| crystal | symmetry | system | theory | remark | defect formation energy [eV] |
|---|---|---|---|---|---|
| AlAs3Ga7N5 | Cm, no. 8 | neutral As-site vacancy (site 3 of 3), 32-atom host supercell, chemical potentials taken from the elemental phases | LDA | doubtful: it includes the strain energy of another functional's geometry | -0.30 |
| KZrF5 | Immm | neutral O interstitial, 28-atom cell, from the pure elements | optPBE-vdW | doubtful: it includes the strain energy of another functional's geometry | 2.12 |
| PdCo7Si2Ge2 | Pm | neutral Si-on-Ge antisite (site 1 of 2), 24-atom cell, from the pure elements | r²SCAN+rVV10 | doubtful: it includes the strain energy of another functional's geometry | -0.83 |
| AlAs7Ga3In3 | P1, no. 1 | neutral As on the Ga site (site 2 of 3), 28-atom host supercell, chemical potentials taken from the elemental phases | MACE-MPA-0 (machine-learned potential) | - | 1.58 |
| Ag7Au2InSn2 | Amm2, no. 38 | neutral Ag on the Au site, 36-atom host supercell, chemical potentials taken from the elemental phases | PBEsol | - | 0.12 |
| RbAuZnS2 | Cmme | neutral Au-on-S antisite, 30-atom cell, from the pure elements | LDA | doubtful: it includes the strain energy of another functional's geometry | 3.84 |
| monazite LaO4P | - | neutral O-site vacancy (site 3 of 4), 24-atom host supercell, chemical potentials taken from the elemental phases | r2SCAN | - | 4.98 |
| MnPd3 | P63/mmc, no. 194 | neutral O interstitial defect, Mn-rich case, periodic cell with 24 atoms | HSE06 | doubtful: it includes the strain energy of another functional's geometry | 0.20 |
| C2HfN2Ti3 | P4/mmm, no. 123 | neutral C on the N site (next to 6 Ti), 32-atom host supercell, chemical potentials taken from the elemental phases | PBEsol | - | 1.86 |
| Fe8NiY3 | R-3m, no. 166 | neutral Fe-site vacancy (6-fold site), 36-atom host supercell, chemical potentials taken from the elemental phases | PET-OMat-S (machine-learned potential) | - | 1.37 |
| Ca2Ga4InPt3 | P-4m2, no. 115 | neutral Ca on the Ga site (site 2 of 3), 30-atom host supercell, chemical potentials taken from the elemental phases | r²SCAN+SOC | doubtful: it includes the strain energy of another functional's geometry | 0.80 |
| In2PSb | Pm | neutral Sb vacancy (site 2 of 3), 24-atom cell, from the pure elements | MS0 | doubtful: it includes the strain energy of another functional's geometry | 2.39 |
| CoFeSi | P-62m, no. 189 | neutral Fe-site vacancy, 27-atom host supercell, chemical potentials taken from the elemental phases | HSE06 | doubtful: it includes the strain energy of another functional's geometry | 1.57 |
| PtS6Zr2 | P-3m1, no. 164 | neutral Pt-site vacancy, 36-atom host supercell, chemical potentials taken from the elemental phases | r²SCAN+rVV10 | - | 4.13 |
| Bi2GeTeY4 | P2/m, no. 10 | neutral Bi-site vacancy (site 1 of 2), 32-atom host supercell, chemical potentials taken from the elemental phases | PET-OMAD-S (machine-learned potential) | - | 2.73 |
| PdPt5 | P4/mmm, no. 123 | neutral B interstitial defect, Pt-rich case, periodic cell with 24 atoms | GAM | doubtful: it includes the strain energy of another functional's geometry | -0.31 |
| Ag4GaSn | C2/m, no. 12 | neutral Sn interstitial, 24-atom host supercell, chemical potentials taken from the elemental phases | r²SCAN+SOC | doubtful: it includes the strain energy of another functional's geometry | 1.37 |
| Cd4HgS6Zn | P3m1, no. 156 | neutral Hg on the S site (site 5 of 6), 36-atom host supercell, chemical potentials taken from the elemental phases | PET-OMat-S (machine-learned potential) | - | 3.24 |
| Mo2N6V3Zr | P3m1, no. 156 | neutral vanadium-site vacancy (site 2 of 3), 48-atom host supercell, chemical potentials taken from the elemental phases | r2SCAN | - | 3.03 |
| Li3LuBr6 | C2 | neutral Br vacancy (site 2 of 3), 30-atom cell, from the pure elements | optB88-vdW | doubtful: it includes the strain energy of another functional's geometry | 4.49 |
| BiGaSnTe | R3m, no. 160 | neutral Ga on the Bi site, 28-atom host supercell, chemical potentials taken from the elemental phases | HSE06+D3(BJ) | doubtful: it includes the strain energy of another functional's geometry | 0.74 |
| Mg2IrCu3 | R-3m | neutral Cu vacancy, 24-atom cell, from the pure elements | r2SCAN | - | 1.21 |
| NNi2W3 | P4132, no. 213 | neutral W-site vacancy, 24-atom host supercell, chemical potentials taken from the elemental phases | HSE06 | doubtful: it includes the strain energy of another functional's geometry | 2.62 |
| SnPtS3Te | Cm | neutral S vacancy (site 3 of 6), 24-atom cell, from the pure elements | HSE06+D3(BJ) | doubtful: it includes the strain energy of another functional's geometry | 2.23 |
| ordered In0.8Ga0.2N | R3m, no. 160 | neutral N-site vacancy (site 1 of 5), 30-atom host supercell, chemical potentials taken from the elemental phases | r2SCAN | - | 1.74 |
| Al3Ga3N8Sc2 | Pm, no. 6 | neutral N-site vacancy (next to 1 Al and 3 Sc), 32-atom host supercell, chemical potentials taken from the elemental phases | r2SCAN | - | 4.84 |
| Rh2Te | P31m | neutral Te vacancy (site 2 of 2), 27-atom cell, Rh-rich | r²SCAN+SOC | doubtful: it includes the strain energy of another functional's geometry | 2.54 |
| ScNiSi3 | Cmmm | neutral Si vacancy (site 3 of 3), 50-atom cell, from the pure elements | HSE06 | doubtful: it includes the strain energy of another functional's geometry | 2.35 |
| Sr2Pd2Zn3 | C2/m | neutral Pd-on-Zn antisite (4-fold site), 28-atom cell, from the pure elements | r2SCAN | - | -0.07 |
| BaHgS4Sn | Ama2, no. 40 | neutral Hg interstitial, 28-atom host supercell, chemical potentials taken from the elemental phases | HSE06 | doubtful: it includes the strain energy of another functional's geometry | 0.80 |
| MgCdZn2O4 | P2/m | neutral Cd-on-Mg antisite, 32-atom cell, from the pure elements | HSE06 | doubtful: it includes the strain energy of another functional's geometry | 3.45 |
| InGa6AlSb8 | P1 | neutral Sb vacancy (site 7 of 8), 32-atom cell, from the pure elements | PET-MAD-S 1.6+D3(BJ) (machine-learned potential) | - | 3.37 |